Simulation summary

When monoclinic LaIr₂Al₃ [C2/m] is calculated with DFT-r2SCAN, the interband part of Im ε(ω) at a photon energy of 3 eV is 12 and the interband part of Im ε(ω) at a photon energy of 5 eV is 7.8.

We ran r2SCAN+rVV10 on rhombohedral Li₄SmY₃Te₈ [R3̄m] and found that its in-plane (ab) electron effective mass is 0.39 m_e and its c-axis electron effective mass is 0.51 m_e.

We ran r2SCAN with spin–orbit coupling on monoclinic RbK₂ZrF₇ [Cm] and found that its spin-splitting energy ΔE (VB) is 0.00 meV and its SOC-induced conduction-band spin splitting is 0.00 meV.

We ran r2SCAN+rVV10 on Rh2ZrTe3 [P21/m] and found that its computed VBM–CBM gap is 0.00 eV.